| Crystal | Space group | System | Theory | Mean nearest-neighbour distance [Å] | Mean P-site bond distance (CN = 4) [Å] |
|---|---|---|---|---|---|
| AlIn2PSb2 | Imm2, no. 44 | on the lattice of In2AlAsSb2 | PBEsol | 2.658 | 2.572 |